Computed values

[HSE06] Cd3HgS2Se2 in R3m, #160: lattice constant a = 4.258 Å, lattice constant c = 41.76 Å, density = 5.774 g/cm³, mean distance to the nearest neighbour = 2.582 Å, shortest distance from Cd to its first shell of neighbours = 2.550 Å, longest distance from Cd to its first shell of neighbours = 2.664 Å
[PBEsol+DMFT] MgCdHgMnO4 in Cm (remark: not the ground state): largest lasting moment of a d shell in the paramagnet = 4.765 μB, largest instantaneous moment of a d shell = 4.789 μB
[r2SCAN+D4] AgMgZnGaS4 in I-4, #82: electron effective mass = 0.22 m_e
[HSE06] CsKS in F-43m: lattice constant a = 7.850 Å, density = 2.802 g/cm³, mean distance to the nearest neighbour = 3.399 Å